DFT results

* hexagonal Pb3La5 (#193), (10-11) surface plane, terminated by La over Pb: r²SCAN tensile surface stress averaged over directions 0.9 N/m
* orthorhombic Hf4C3O (#65), (110) surface plane, terminated by a half-occupied layer of CO over 2 Hf: r²SCAN work function 4.9 eV